r2SCAN gives a neutral iron vacancy defect in Fe4CoAl5 (#123) a change of the net moment by a vacancy of 2.2 μB.
r2SCAN gives a neutral gallium vacancy defect in V4GaSnC2 (#187) a change of the net moment by a vacancy of 0.06 μB.
r2SCAN+rVV10 gives a neutral copper vacancy defect in Cu2In2Te3S (#5) a change of the net moment by a vacancy of 0.00 μB.
r2SCAN+rVV10 predicts that a neutral Cd vacancy in MgCdTe2 (P-4m2) has a change of the net moment by a vacancy of 0.00 μB.